DFT results

- C12H4B2Br2Cl4 in C2/c: r2SCAN+rVV10 E_hull 272 meV per atom, cohesive energy per atom 5.21 eV per atom, density 2.24 g/cm^3
- EuLu2F8 in C2/m: r2SCAN meta-GGA VBM offset between the two spin channels 5.74 eV, absolute difference between majority- and minority-spin CBM energies 0.17 eV